Computed values

With r2SCAN+rVV10, we obtain for acetic acid adsorbed on Si(100)-(2×1), with one Br on each dimer atom (coverage 0.85 per nm², intact) a minimum non-bonding separation of adsorbate H from surface Br of 2.84 Å, a maximum change in C–H bond length upon adsorption of -0.006 Å, a maximum change in C–O bond length upon adsorption of -0.005 Å and a maximum change in O–H bond length upon adsorption of 0.003 Å.